Calculated properties

Task: estimate the r²SCAN-D4//ωB97X-D3(BJ) result for the gas-phase dissociative ionization e⁻ + InMeBr → InBr⁺ + CH3 + 2 e⁻ (remark: not checked against measurements).
Answer: thermochemical threshold at 0 K 9.76 eV

Q: What does harmonic transition-state theory on r²SCAN+rVV10//rev-vdW-DF2 give for the reaction Ni(tmeda)* + O* → Ni(CH3N(CH3)CH2CHN(CH3)CH3)* + OH* on Ni(111) (tmeda: tetramethylethylenediamine) (remark: the same calculation in rev-vdW-DF2 missed its lab check on barriers)?
A: The log10 of the reverse reaction rate per site in s⁻¹ at unit coverages and 300 °C is 6.0.

Q: What does DD-PBE0 on HSE06 geometries give for the Al<sub>Si</sub>–O<sub>i</sub> center in beta-Si<sub>3</sub>N<sub>4</sub> (charge +1, spin 1, about C1 symmetry, nucleus: Al with 4 N at 1.79 to 1.95 Å and 1 O at 1.92 Å, part of the defect, 1.88 Å from the atom with the most spin) (remark: the isotropic part lacks core polarization)?
A: The isotropic component of the aluminum-27 hyperfine interaction is -23.7 MHz and the ²⁷Al anisotropic hyperfine constant b (A∥ = a + 2b) is -0.18 MHz.

Q: What does r2SCAN give for an O atom (neighbours Ga at 1.78 Å (which has 3 O), Zn at 1.94 Å (5 O), Zn at 2.05 Å (6 O); 2.83 Å from the defect) at an O vacancy (charge +1; the missing O was bonded to 1 In, 1 Ga and 2 Zn; nearest metals Ga at 1.9 Å, Zn at 2.2 Å, Zn at 2.3 Å, In at 2.5 Å and Zn at 3.3 Å) in InGaZnO<sub>4</sub> with an amorphous structure (remark: a learned potential made the glass; it may ionize in a larger cell; this form is never the stable one in HSE06)?
A: The local s spin magnetization inside the PAW sphere is 0.005 electrons and the p spin population ρ<sub>p</sub> inside the atom's PAW sphere is 0.046 electrons.

Q: What does optB88-vdW//rev-vdW-DF2 give for PtCl(CO)* ⟶ Pt(CO)* + Cl* at the Si-terminated (011) facet of PtSi (lattice constants b < a < c) (remark: this method puts whole depositions too far uphill)?
A: The reaction energy for separately adsorbed reactants and products is -0.73 eV.

Q: What does HSE06 ΔSCF on r²SCAN geometries give for an O atom (neighbours Ga at 1.83 Å (which has 4 O), Ga at 1.86 Å (5 O), Zn at 2.24 Å (4 O)) in amorphous InGaZnO_x (In/Ga/Zn molar ratio 2/3/1) (non-defective cell, melt-quench realization 2) (remark: not checked against measurements; a learned potential made the glass)?
A: The O 1s XPS binding energy shift vs. the mean over O atoms in the defect-free film is -0.48 eV.

Q: What does r²SCAN+rVV10//rev-vdW-DF2 give for Al(CH3)2F adsorbed on Al-terminated γ-TiAl(110) (remark: the same calculation in rev-vdW-DF2 missed its lab check; the slab's lower magnetic state isn't used)?
A: The adsorption energy E<sub>ads</sub> (negative = bound) is -1.66 eV and the reaction energy to form it from solid aluminum and gaseous CH<sub>4</sub>, HF and H<sub>2</sub> is -1.66 eV.

Q: What does HSE06 give for the point defect Ni<sub>Mg</sub> in MgO (q = +2)?
A: The separation between the nickel atom and each of its 6 nearest oxygen atoms is 1.92 Å and the Ni–O bond-stretching force constant (6 nearest O neighbours) is 5.8 eV/Å².

Task: estimate the ωB97X-D3(BJ) result for gaseous MoOS (name: oxosulfidomolybdenum).
Answer: zero-point energy E<sub>ZP</sub> 0.115 eV

Task: estimate the r2SCAN result for tetragonal (P42/nmc) ZrO<sub>2</sub>:Sc with Sc at a cation-site fraction of 12.5% and compensating V_O at an O-site fraction of 3.12% (stress-free, Zr<sub>28</sub>Sc<sub>4</sub>O<sub>62</sub> SQS supercell, one configuration) (remark: the same calculation in r2SCAN+rVV10 missed its lab check).
Answer: average clamped static dielectric constant 41.6, minimum principal static dielectric constant (clamped, constant strain) 21.3, intermediate principal static dielectric constant at constant strain 44.9 and greatest principal value of the static relative permittivity tensor at zero strain change 58.7

Task: estimate the PBEsol result for rock-salt MgO with 4 Be for Mg in 16 formula units (one quasi-random cell, (001) film clamped to the lattice of TiN, space group P1, pseudocubic axes a ≤ b) (remark: the same calculation in r2SCAN+rVV10 missed its lab check; r2SCAN+rVV10 missed a lab check of how strain shifts anatase's soft mode).
Answer: a-axis soft-mode frequency 414 cm⁻¹, soft-mode wavenumber along b 380 cm⁻¹, soft-mode frequency along the c axis 379 cm⁻¹, soft-mode share of the a-axis lattice permittivity 0.10, Δε<sub>soft</sub>/ε<sub>ion</sub> along b 0.07 and ratio of the soft-mode dielectric strength to the ionic permittivity along c 0.07

Q: What does scalar-relativistic LDA give for a free pair of neutral magnesium and mercury atoms (head-on impact, CM-frame energies, lowest electronic state obtained) (remark: not checked against measurements)?
A: The apsis of the collision at 1 eV is 2.191 Å, the apsis of the collision at 3 eV is 1.943 Å, the apsis of the collision at 10 eV is 1.628 Å, the apsis of the collision at 30 eV is 1.340 Å, the apsis of the collision at 100 eV is 1.048 Å and the apsis of the collision at 300 eV is 0.796 Å.

Task: estimate the ωB97M-V//ωB97X-D3(BJ) result for the gas-phase dissociation SiHFI2⁺ → SiHI2⁺ + F (remark: not checked against measurements).
Answer: dissociation energy (T = 0 K) 4.15 eV

Q: What does HSE06 give for the point defect Mo<sub>i</sub> in rutile TiO<sub>2</sub> in P4<sub>2</sub>/mnm (remark: a lower state may be missing; the guest may have taken a host atom's site; an unsure finite-size correction; this method missed its lab check on levels)?
A: The ZPL for capture of a valence-band hole (initial charge state +5) is 2.35 eV, the E<sub>rel</sub> (h⁺ capture at q = +5) is 0.87 eV, the average phonon energy for hole capture in charge state +5 is 72 meV, the classical barrier for nonradiative hole capture in charge state +5 is 0.63 eV, the E<sub>em</sub> (radiative h⁺ capture, initial charge +5) is 1.48 eV and the luminescence band width at 300 K for capture of a hole by the defect with charge +5 is 0.63 eV.

Task: estimate the ωB97M-V//PBE0-D3(BJ) result for the gas-phase reaction [AlH2Cl]2 → 2 AlH2Cl (remark: not checked against measurements).
Answer: enthalpy change of dissociation at 298 K 122.7 kJ/mol, ΔG (298 K, 1 bar) 78 kJ/mol, ΔG (500 K, 1 bar) 47 kJ/mol and ΔG (700 K, 1 bar) 17 kJ/mol

Q: What does HSE06-D3(BJ)//r²SCAN+rVV10 give for the reaction Si* + H(Me2amd)(g) → Si(Me2amd)* + H* (on O) (Me2amd = N,N'-dimethylacetamidinate) at a top Si atom (originally bonded to 4 O) on amorphous SiO2 with 1.4 free OH per nm² (1.45 nm² cell) (remark: not checked against measurements; a state may be metastable; one patch of a glass that a learned potential made; the site is in a strained three-membered ring; the surface is metastable, as it has a lower form)?
A: The ΔE<sub>uptake</sub> of the ligand is -1.70 eV.